Calculated properties

## MgFe2 (P6_3/mmc, hexagonal)
r2SCAN results
ħω_p: 4.74 eV
vF,rms: 5.60 ×10⁵ m/s
ρ0λ product: 15.5 ×10⁻¹⁶ Ω m²
lowest plasma frequency ωp: 4.68 eV
ħω_p (max): 4.86 eV
ρλ along the most favorable axis: 13.3 ×10⁻¹⁶ Ω m²

## AuBi2As (R3m)
r2SCAN+rVV10 results
ħω_p: 6.01 eV
vF,rms: 9.48 ×10⁵ m/s
ρ0λ product: 14.1 ×10⁻¹⁶ Ω m²
lowest plasma frequency ωp: 5.49 eV
ħω_p (max): 6.92 eV
ρλ along the most favorable axis: 11.5 ×10⁻¹⁶ Ω m²

## Y3ScAg4 (P4/mmm)
r2SCAN results
ħω_p: 4.68 eV
vF,rms: 5.66 ×10⁵ m/s
ρ0λ product: 13.1 ×10⁻¹⁶ Ω m²
lowest plasma frequency ωp: 4.19 eV
ħω_p (max): 4.90 eV
ρλ along the most favorable axis: 11.8 ×10⁻¹⁶ Ω m²

## La2Ir4GeAs3 (P-4m2, tetragonal)
r2SCAN results
ħω_p: 3.52 eV
vF,rms: 4.01 ×10⁵ m/s
ρ0λ product: 17.6 ×10⁻¹⁶ Ω m²
lowest plasma frequency ωp: 2.59 eV
ħω_p (max): 3.90 eV
ρλ along the most favorable axis: 14.8 ×10⁻¹⁶ Ω m²

## Ba3CaIr2O9 (P-3m1, trigonal)
r2SCAN results
ħω_p: 1.86 eV
vF,rms: 3.38 ×10⁵ m/s
ρ0λ product: 49.0 ×10⁻¹⁶ Ω m²
lowest plasma frequency ωp: 0.07 eV
ħω_p (max): 2.28 eV
ρλ along the most favorable axis: 32.7 ×10⁻¹⁶ Ω m²

## La2MnPd3As4 (P-4m2, tetragonal)
r2SCAN results
ħω_p: 2.83 eV
vF,rms: 4.00 ×10⁵ m/s
ρ0λ product: 28.1 ×10⁻¹⁶ Ω m²
lowest plasma frequency ωp: 1.73 eV
ħω_p (max): 3.25 eV
ρλ along the most favorable axis: 22.3 ×10⁻¹⁶ Ω m²

## NbZn (P4/mmm, tetragonal)
r2SCAN results
ħω_p: 5.80 eV
vF,rms: 6.81 ×10⁵ m/s
ρ0λ product: 10.3 ×10⁻¹⁶ Ω m²
lowest plasma frequency ωp: 3.44 eV
ħω_p (max): 6.67 eV
ρλ along the most favorable axis: 8.02 ×10⁻¹⁶ Ω m²

## Ca2Au5Si (I4mm, tetragonal)
r2SCAN results
ħω_p: 3.88 eV
vF,rms: 7.08 ×10⁵ m/s
ρ0λ product: 24.0 ×10⁻¹⁶ Ω m²
lowest plasma frequency ωp: 2.78 eV
ħω_p (max): 4.32 eV
ρλ along the most favorable axis: 19.5 ×10⁻¹⁶ Ω m²

## Zr12AgAl3 (P4/mmm, tetragonal)
r2SCAN results
ħω_p: 2.97 eV
vF,rms: 2.75 ×10⁵ m/s
ρ0λ product: 16.9 ×10⁻¹⁶ Ω m²
lowest plasma frequency ωp: 2.91 eV
ħω_p (max): 2.99 eV
ρλ along the most favorable axis: 16.4 ×10⁻¹⁶ Ω m²

## NdScSi (I4/mmm)
r2SCAN results
ħω_p: 2.22 eV
vF,rms: 2.94 ×10⁵ m/s
ρ0λ product: 31.9 ×10⁻¹⁶ Ω m²
lowest plasma frequency ωp: 1.58 eV
ħω_p (max): 2.48 eV
ρλ along the most favorable axis: 25.4 ×10⁻¹⁶ Ω m²

## VPdPt (Cmcm)
r2SCAN results
ħω_p: 3.56 eV
vF,rms: 3.64 ×10⁵ m/s
ρ0λ product: 15.4 ×10⁻¹⁶ Ω m²
lowest plasma frequency ωp: 2.74 eV
ħω_p (max): 4.14 eV
ρλ along the most favorable axis: 11.8 ×10⁻¹⁶ Ω m²

## PdVS2 (R-3m, rhombohedral)
r2SCAN results
ħω_p: 2.79 eV
vF,rms: 3.57 ×10⁵ m/s
ρ0λ product: 24.2 ×10⁻¹⁶ Ω m²
lowest plasma frequency ωp: 1.97 eV
ħω_p (max): 3.12 eV
ρλ along the most favorable axis: 20.1 ×10⁻¹⁶ Ω m²

## Hf6Si2P (P-62m, hexagonal)
r2SCAN results
ħω_p: 2.53 eV
vF,rms: 4.68 ×10⁵ m/s
ρ0λ product: 37.0 ×10⁻¹⁶ Ω m²
lowest plasma frequency ωp: 1.65 eV
ħω_p (max): 3.71 eV
ρλ along the most favorable axis: 17.5 ×10⁻¹⁶ Ω m²

## CaHfAsP (R3m, rhombohedral)
r2SCAN results
ħω_p: 2.07 eV
vF,rms: 5.83 ×10⁵ m/s
ρ0λ product: 68.1 ×10⁻¹⁶ Ω m²
lowest plasma frequency ωp: 1.72 eV
ħω_p (max): 2.22 eV
ρλ along the most favorable axis: 60.5 ×10⁻¹⁶ Ω m²

## CaY2Ag6 (P6/mmm, hexagonal)
r2SCAN results
ħω_p: 4.44 eV
vF,rms: 5.53 ×10⁵ m/s
ρ0λ product: 14.8 ×10⁻¹⁶ Ω m²
lowest plasma frequency ωp: 3.40 eV
ħω_p (max): 4.88 eV
ρλ along the most favorable axis: 12.9 ×10⁻¹⁶ Ω m²

## Sc2C (R-3m, rhombohedral)
r2SCAN results
ħω_p: 2.27 eV
vF,rms: 2.50 ×10⁵ m/s
ρ0λ product: 25.2 ×10⁻¹⁶ Ω m²
lowest plasma frequency ωp: 1.01 eV
ħω_p (max): 2.68 eV
ρλ along the most favorable axis: 18.1 ×10⁻¹⁶ Ω m²